{"compound": "Bi3SbO2S4", "space_group": "Cm, no. 8", "system": "at a pressure of 1.5 GPa", "method": "DFT-PBEsol", "calculated smallest direct gap [eV]": 1.022}
{"compound": "CH4P2Se", "space_group": "P21212, no. 18", "system": "at a pressure of 0.5 GPa", "method": "HSE12s", "calculated smallest direct gap [eV]": 2.002}